Computed values

| Crystal | Case | Method | Remark | Core-level Hf 4f7/2 binding-energy shift (relative to Hf bonded to 4 O in gaseous Hf(OtBu)4) [eV] |
|---|---|---|---|---|
| OH-terminated m-HfO₂(1̄11) (terminal OH: 2.3 nm⁻², bridging OH: 2.3 nm⁻²) | Hf atom (in C12H27HfO3; bonded to 3 O, and to 2 O of the surface) of the adsorbed product of the step O-H* + Hf(OtBu)4 → O-Hf(OtBu)3* + tBuOH, adsorption density 0.76 nm⁻² | PBEsol ΔSCF on r2SCAN+rVV10 geometries | not checked against measurements; the product may have lower forms; less sure for a transition metal in a compound | 0.25 |